When rhombohedral Ag<sub>2</sub>PtF<sub>6</sub> (R-3) is calculated with DFT (r2SCAN), the static permittivity is 6.4.

We ran DFT (PBEsol) on CsLi2AsBr6 (R-3) and found that its static permittivity is 9.9.

When tetragonal Rb<sub>2</sub>TeF<sub>4</sub>Br<sub>2</sub> (I4/mmm) is calculated with DFT (PBEsol), the static permittivity is 7.5.

We ran DFT (PBEsol) on rhombohedral ScKTe<sub>2</sub> (R3m) (remark: doubtful) and found that its static permittivity is 15.0.